Computed values

optB86b-vdW on r²SCAN geometries run on Ta2AlC (P63/mmc), Cd migration by the vacancy mechanism, on Al's site, paired with a vacancy of Al (remark: the same calculation in r2SCAN missed its lab check; diffusion in real samples may be far faster) finished: activation energy of diffusion with equilibrium vacancies (against bulk Al) = 3.62 eV